## chalcopyrite CdSiAs2, Sb dopant on a Cd site (Sb_Cd), 1 out of 8
r2SCAN results
substitution energy: 2.5 eV

## Ba2Pd3AgSb4 [P-4m2], neutral Ag self-interstitial (Ag_i), supercell size: 30 atoms, reference: pure elements
OFR2 results
remark: doubtful: it includes the strain energy of another functional's geometry
defect formation energy: 1.2 eV